Calculated properties

Ag2P3 (C2/m); r2SCAN + spin-orbit coupling; r2SCAN band gap with spin-orbit coupling: 0.60 eV
InKTe2 (I4/mcm, No. 140); r2SCAN + spin-orbit coupling; r2SCAN band gap with spin-orbit coupling: 1.21 eV
Ba2F2Se2Zn (P-4m2, No. 115); r2SCAN + spin-orbit coupling; r2SCAN band gap with spin-orbit coupling: 2.17 eV
I2Yb (P-3m1, No. 164); r2SCAN + spin-orbit coupling; r2SCAN band gap with spin-orbit coupling: 0.37 eV
CsH (Pm-3m, No. 221); r2SCAN + spin-orbit coupling; r2SCAN band gap with spin-orbit coupling: 3.16 eV; vs experiment: CsH (Fm-3m): band gap 4.4 eV (at zero pressure)
NASICON-type O24P6PbTi4; r2SCAN + spin-orbit coupling; r2SCAN band gap with spin-orbit coupling: 3.34 eV
B3Ba3O9Rh (R-3, No. 148); r2SCAN + spin-orbit coupling; r2SCAN band gap with spin-orbit coupling: 2.22 eV
ClF5K2Te (P21/c, No. 14); r2SCAN + spin-orbit coupling; r2SCAN band gap with spin-orbit coupling: 5.09 eV
ClO2RaSb (Cmcm, No. 63); r2SCAN + spin-orbit coupling; r2SCAN band gap with spin-orbit coupling: 3.10 eV
RhSi3As2 (P1); r2SCAN + spin-orbit coupling; r2SCAN band gap with spin-orbit coupling: 0.55 eV
S5SnSr2 (P21212, No. 18); r2SCAN + spin-orbit coupling; r2SCAN band gap with spin-orbit coupling: 1.65 eV; vs experiment: S5SnSr2 (monoclinic): band gap 2.38 eV
NaS4SrTa (P21/m, No. 11); r2SCAN + spin-orbit coupling; r2SCAN band gap with spin-orbit coupling: 2.57 eV